DFT results

A Mo_Fe center (site 2 of 5) in tetragonal MnFe₅PdNi₃ (P4mm) (x_Mo = 20%) was studied in DFT (LDA), where its density of states within about 0.4 eV of the Fermi level equals 1.230 states/eV per atom, its spin polarisation near the Fermi level equals -17.38 %, its net spin moment of the cell equals 14.54 μB and its largest spin moment on one atom equals 2.676 μB.
Within r2SCAN+SOC, a V_Pt× center (site 2 of 5) in tetragonal Mg₃Pt₁₂Ag (P4/mmm) (32-site supercell) is found to have a density of states within about 0.4 eV of the Fermi level of 0.749 states/eV per atom.
Within DFT (LDA), orthorhombic Ga₄NP₂Sb (Pmm2) is found to have a density of states within about 0.4 eV of the Fermi level of 0.154 states/eV per atom.
Within DFT-r2SCAN, tetragonal La₈GeSe₇ (I4/mmm) is found to have a density of states within about 0.4 eV of the Fermi level of 0.531 states/eV per atom.
A Mg_Ti center in tetragonal TiAgZn₆ (P4/mmm) (1 out of 4) was studied in r2SCAN+SOC, where its density of states within about 0.4 eV of the Fermi level equals 0.337 states/eV per atom.
Within DFT (LDA), Mg2FeGa3 (P63/mmc) is found to have a density of states within about 0.4 eV of the Fermi level of 0.576 states/eV per atom, a spin polarisation near the Fermi level of -16.42 % and a largest spin moment on one atom of 0.967 μB.
A V_Zr× center in monoclinic ZrTi₂NiSi₄ (Pm) (32-site supercell) was studied in DFT (LDA), where its density of states within about 0.4 eV of the Fermi level equals 0.587 states/eV per atom.
Within DFT (LDA), a neutral Sc vacancy (site 2 of 4) in Sc3ZrO (Cm) (30-atom cell) is found to have a density of states within about 0.4 eV of the Fermi level of 1.100 states/eV per atom.